[HSE06] O-vacancy defect with NH added, near the a-HfO2/a-InGaZn4O7 heterointerface, 0.2 Å deep in a-HfO2, measured from interface 1 (remark: one site in one model; the glass itself may hold the carrier; the passivant doesn't stay bonded at the defect; the defect moves or rebonds away from this site; a nearby site is lower; a lower state of another sort isn't counted; includes a wider rearrangement of the stack; an unsure charge correction; this method missed its lab check): transition level above valence band of amorphous InGaZn4O7 (+6/+5) = 0.97 eV